Simulation summary

Formula & Symmetry & Theory & Modulus of elasticity in shear [GPa] & Young modulus [GPa] \\
\hline
InNiPt$_2$ & P4/mmm & r²SCAN & 79 & 209 \\
Al$_2$Mn$_3$Si$_4$ & Cmcm & r²SCAN & 117 & 271 \\
NiMn$_2$Sb & Pmn2$_1$ & r²SCAN & 20 & 54 \\
Nb2Mn3Ge & P63/mmc & r²SCAN & 101 & 241 \\